Simulation summary

formula; space group; case; method; remark; result
α-cristobalite SiO2(101) with 4.9 single silanols per nm²; -; "band of the Si-O stretch of OH bonded to Si (mixed with the motion of the slab's own bonds; one mode per cell) at the reacting site after the step O-H* + GaMe3 → O-GaMe2* + CH4, 1.6 nm² cell"; rev-vdW-DF2; "such values missed their lab check in r2SCAN+rVV10; the product may have lower forms"; harmonic frequency ω 890 cm-1
AlH₃Cl(ads) → AlH₃(ads) + Cl(ads) on the Mo(110) surface; -; -; rev-vdW-DF2; -; "length of the breaking Al-Cl bond in the transition state 2.94 Å; transition-state imaginary-mode wavenumber with immobile slab atoms, sign dropped 109 cm-1; net Bader charge on the adsorbate in the activated complex -0.66 e; ZPE(TS) − ZPE(reactant state) -0.02 eV"
antiparallel bilayer of boron phosphide on WS2 in AbA Ac stacking; -; anion positions in capital letters, lowest plane first, strained to remove the lattice mismatch; rev-vdW-DF2; not checked against measurements; electrostatic potential offset between vacuum plateaus (top minus bottom) 109.9 mV
the gas-phase dissociation Te(NMe2)⁻ → Te⁻ + NMe2; -; -; ωB97M-V//ωB97X-D3(BJ); not checked against measurements; dissociation energy (T = 0 K) 1.54 eV
amorphous In-Ga-Zn oxide (In:Ga:Zn = 1:3:2); -; "O atom (bonded to 1 In and 2 Ga; 2.65 Å from the defect) at an O vacancy holding two H (charge 0; as two H on metals; the missing O was bonded to 1 In, 1 Ga and 2 Zn; nearest metals Zn at 1.7 Å, Ga at 1.9 Å, Zn at 2.3 Å, In at 2.4 Å and Zn at 3.5 Å)"; LAK on r²SCAN geometries; "such values missed their lab check; a learned potential made the glass"; ¹⁷O C_Q 4.93 MHz
Sc adatom on a free-standing h-BN monolayer with a 21.8° 5-7 grain boundary with B-B bonds; -; deposited from above, final relaxed position, 96 atoms in the periodic sheet; r²SCAN+rVV10; the cell has a second, opposite boundary; "E_HOMO − E_vac (atom side) -3.37 eV; absolute LUMO level on the vacuum scale, atom side -2.34 eV"
amorphous indium gallium zinc oxide with an atomic ratio of In:Ga:Zn = 2:3:1; -; "Ga atom (bonded to 4 O; 3.72 Å from the defect) at interstitial H (charge -1; as H on metal; nearest metals Ga at 1.6 Å, Zn at 1.7 Å, Ga at 2.5 Å, Ga at 3.0 Å and In at 3.0 Å)"; HSE06 on r²SCAN geometries; "such values missed their lab check; a learned potential made the glass; usually not the lowest form at this charge; includes a lasting rearrangement of the glass"; ⁷¹Ga C_Q 17.5 MHz
D011 Al₃Ni; -; single-crystalline, specularity parameter p = 0, average over crystal orientations; r²SCAN + a Boltzmann size-effect model; "not checked against measurements; its bulk resistivity comes from a calculation that missed its lab check"; "ρ(295 K) of a square wire, w = h = 5 nm 45.8 μΩ cm; ρ(295 K) of a square wire, w = h = 10 nm 29.8 μΩ cm; ρ(295 K) of a square wire, w = h = 20 nm 21.6 μΩ cm; ρ(295 K) of a square wire, w = h = 50 nm 16.7 μΩ cm"
gas-phase reaction Cd(OEt)2 → Cd(OEt) + OEt; -; -; PBE0-D3(BJ); not checked against measurements; "ΔH_diss(298 K) of the bond 258.0 kJ/mol; ΔrS(298 K, 1 bar) 190 J/(mol K)"
gaseous SiCl2I; -; name: dichloroiodosilyl radical; ωB97M-V without VV10//ωB97X-D3(BJ); not checked against measurements; mean electronic polarisability at zero frequency 13.7 Å³
gaseous TiCl2(NMe2)2; -; name: dichlorobis(dimethylamido)titanium; B2GP-PLYP-D3(BJ)//ωB97X-D3(BJ); "not checked against measurements; spin-contaminated"; adiabatic ionisation energy 8.22 eV
transition state in the aqueous cleavage of the Sn-O bond of Sn(OH)2F-OSn(OH)3 (a cluster model of SnO2) by water; -; "3 further explicit waters, in pure water, hydrolysis; at this point: Sn-O breaks"; B3LYP-D4/C-PCM; -; "Sn–O_LG distance (LG: leaving group) 3.129 Å; magnitude of the imaginary vibrational frequency 62 cm-1"
cubic Laves phase Al2La; Fd-3m; -; HSE06; not checked against measurements; ρ₀λ figure of merit in the constant-mean-free-path approximation 16.0 ×10⁻¹⁶ Ω m²
a free-standing (101) film of 8 cation layers cut from polar orthorhombic (Pca21) Hf0.5Zr0.5O2; -; polar axis c, Hf and Zr in alternate planes, with 2 × (O replaced by 2 F) on each face per 37 Å² cell; LDA on r²SCAN+rVV10 geometries; "not checked against measurements; includes the effect of the field from its faces' net charge; it may have no barrier to the lower form; only metastable"; "area-normalized excess energy ΔE/2A (average of both faces, relative to the crystal and free HF and H₂O at 0 K) -0.246 J m⁻²; formation energy relative to bulk monoclinic P21/c and gas-phase HF and H₂O at 0 K -27.2 meV per cation; energy of the exchange reaction between the bare film and HF, evolving H₂O, per O replaced by 2 F (negative if exothermic) -2.643 eV"
gas-phase dissociation InMe(OEt)⁺ → In(OEt)⁺ + CH3; -; -; ωB97M-V//ωB97X-D3(BJ); not checked against measurements; dissociation energy (T = 0 K) 2.45 eV
cyclo[CH2CH2CH2CH2CH2] adsorbed on Si-terminated C49-TiSi2(021) (axes a < c < b); -; -; detailed balance with unit sticking on rev-vdW-DF2; this method missed its lab check on binding energies; "log₁₀ of the desorption rate coefficient in s⁻¹ at 200 °C 12.0; log₁₀ of the desorption rate coefficient in s⁻¹ at 300 °C 12.6; log₁₀ of the desorption rate coefficient in s⁻¹ at 400 °C 12.9"
amorphous indium gallium zinc oxide with an atomic ratio of In:Ga:Zn = 2:1:1; -; "In atom (bonded to 5 O; to 6 O without the defect; 2.36 Å from the defect) at an O vacancy (charge +2; the missing O was bonded to 3 In and 1 Zn; nearest metals In at 2.4 Å, Zn at 2.5 Å, In at 2.6 Å, In at 2.6 Å and In at 3.4 Å)"; LAK on r²SCAN geometries; "such values missed their lab check, which had only other elements; a learned potential made the glass; the sign means little, as η is near 1"; ¹¹⁵In C_Q -255 MHz
a-InGaO (In:Ga = 1:1); -; "O atom (bonded to 2 In and 1 Ga; 3.19 Å from the defect) at interstitial H (charge -1; as H on metal; nearest metals Ga at 1.7 Å, In at 2.0 Å, Ga at 3.3 Å, In at 3.3 Å and In at 3.4 Å)"; r²SCAN; "such values missed their lab check; a learned potential made the glass; usually not the lowest form at this charge"; "¹⁷O C_Q 4.46 MHz; ηQ 0.73"
Ru(Me-amd)2(CO)2 adsorbed on Ru(0001) precovered with 5.0 O per nm²; -; 1.59 nm² cell, Me-amd: N,N'-dimethylacetamidinate; rev-vdW-DF2; -; "nearest-neighbour distance from adsorbate Ru to surface Ru 2.73 Å; minimum adsorbate–surface N–Ru distance 2.15 Å; minimum adsorbate–surface C–Ru distance 2.04 Å; minimum adsorbate–surface O–Ru distance 2.17 Å; r_max(Ru–N), adsorbate-internal bonds 2.25 Å; r_max(C–N), adsorbate-internal bonds 1.48 Å"
c-BN; -; interstitial Zn atom (Znᵢ), [defect] = 1×10²⁰ cm⁻³, q = +2, ignoring scattering from mobile carriers; HSE06 (partly with r²SCAN force constants) + T-matrix and Boltzmann transport; "the same calculation in r2SCAN missed its lab check on dopants that give free carriers; the defect's scattering is probably a little low; from a small supercell, whose images affect the defect strongly"; lattice thermal conductivity κL at 300 K with the defect modeled as a massless force-constant perturbation 421 W m⁻¹ K⁻¹
low-density amorphous InGaZnO₄ (5.24 g/cm³); -; "O atom (bonded to 2 In, 1 Ga and 1 Zn; 3.70 Å from the defect) at an O vacancy (charge 0; the missing O was bonded to 2 In and 1 Ga; nearest metals In at 2.4 Å, In at 2.5 Å, Ga at 3.1 Å, Ga at 3.4 Å and In at 3.5 Å)"; r²SCAN; "such values missed their lab check; a learned potential made the glass"; "¹⁷O C_Q -4.31 MHz; ηQ 0.45"
gas-phase reaction Ru(allyl)2(cod) → Ru(allyl)2 + cod; -; cod: 1,5-cyclooctadiene; PBE0-D3(BJ); "not checked against measurements; a ground state's spin is unsure"; "ΔH_diss(298 K) of the bond 232.5 kJ/mol; ΔrS(298 K, 1 bar) 236 J/(mol K)"
bare anatase TiO2(101); -; Cl atom (bonded to Mo, and to Ti of the surface) of intact adsorbed MoO2Cl2, coverage 0.86 per nm²; r²SCAN on r²SCAN+rVV10 geometries; partly dissociated, with a bond stretched by over 18%; "initial-state Bader charge of Cl (no core hole) -0.60 e; QTAIM charge of Cl in the presence of the core hole, including the hole's charge 0.05 e; increase in the adsorbate's Bader electron population with the core hole (an overestimate of the charge transfer) 0.25"
dissociative electron attachment to gas-phase Se(SiH₃)Cl producing SeCl⁻ and SiH₃; -; -; PBE0-D3(BJ)//ωB97X-D3(BJ); not checked against measurements; Eth (thermochemical, 0 K) 0.59 eV
wurtzite AlN alloyed with B and Lu at 4.17% and 4.17% of the cation sites, respectively; -; zero external stress, random alloy modelled by one Al₄₄B₂Lu₂N₄₈ SQS, no domain walls; r²SCAN+rVV10; -; "clamped-ion piezoelectric constant e33 -0.46 C/m2; e33, ionic part 1.97 C/m2; clamped-ion elastic constant C33 469 GPa"
bare Ru(0001) versus hydroxylated monoclinic ZrO₂(1̄11), with 4.5 bridging OH per nm²; -; "initial uptake of bis(ethylcyclopentadienyl)ruthenium after the inhibitor bis(dimethylamino)dimethylsilane (100 Pa; a layer with a one-molecule gap in each cell wherever it stays), precursor gas at 10 Pa"; transition-state theory on rev-vdW-DF2//r²SCAN+rVV10 (no better than guessing on published processes); "this method missed its lab check on sticking probabilities; first steps on ideal surfaces, not a film's selectivity; this approach missed its lab check on selectivity; uptake on Ru(0001) may be too high; uptake on ZrO2 may be too low"; decadic logarithm of the uptake rate ratio r(Ru(0001))/r(ZrO₂) at 150 °C 26.0
Y/F co-substituted polar orthorhombic Hf₀.₅Zr₀.₅O₂, Y at 6.25% of the cation sublattice and F at 3.12% of the anion sublattice; -; unstressed, one Hf₁₅Zr₁₅Y₂O₆₂F₂ SQS, +P to −P along the lowest unconstrained path located, 32 f.u. switched; HSE06 on r²SCAN+rVV10 geometries; not checked against measurements; ferroelectric switching barrier 57.9 meV per formula unit
4H-SiC; P63mc; Ag on Si's site, 4H polytype, hexagonal (h) Si site, neutral, 3 unpaired electrons, 1e20 defects/cm³, averaged over directions; HSE06 (partly with r²SCAN force constants) + T-matrix and Boltzmann transport; "the same calculation in r2SCAN missed its lab check; leaves out scattering by the defect's spin or reorientation; from a small supercell, whose images affect the defect strongly"; "κph at 300 K for a 20 nm phonon-boundary scattering length 25.5 W m⁻¹ K⁻¹; κph at 300 K for a 100 nm phonon-boundary scattering length 54.2 W m⁻¹ K⁻¹; κph at 300 K for a 1000 nm phonon-boundary scattering length 87.7 W m⁻¹ K⁻¹"
hydroxylated w-ZnO(0001) with a bridging OH coverage of 5.6 nm⁻²; -; "surface O atom (bonded to H and Zn, and to C of the adsorbate; donating an H bond to O; 0.6 Å above the adsorbate-free surface's top heavy atom) beside intact adsorbed acetic acid, surface coverage 0.92 nm⁻²"; r²SCAN on r²SCAN+rVV10 geometries; "the slab has an unscreened polarization field; at best metastable, as a reacted form is lower; a bond of the surface opens"; "initial-state Bader charge of O (no core hole) -1.23 e; QTAIM charge of O in the presence of the core hole, including the hole's charge -0.74 e"
otherwise H-covered Si(110); -; reaction Br* + H* → HBr(g) (recombinative desorption) at two bonded surface atoms (Si-Br and Si-H), 1.25 nm² cell; RPBE//r²SCAN+rVV10; not checked against measurements; "reaction energy ΔEr to the isolated products 2.45 eV; ΔE_rxn (adsorbed products, before desorption) 2.36 eV; energy cost of desorbing the gaseous product from the surface 0.09 eV"
MoSi₂; #139; (211) face, outer planes as cut: Si/Si/Mo/Si at depths of 0.0/0.5/0.9/1.4 Å, axes: 3.2 × 3.2 × 7.9 Å; optB88-vdW//rev-vdW-DF2; not checked against measurements; surface energy σ (at mid-range chemical potentials) 2.46 J m⁻²
CH₃OH(ads) → CH₃O(ads) + H(ads) on the Co(0001) surface; -; -; rev-vdW-DF2; this method missed its lab check; "ETS − EIS, with the adsorbed reactant as initial state 0.79 eV; transition-state energy relative to the gas-phase reactant 0.22 eV"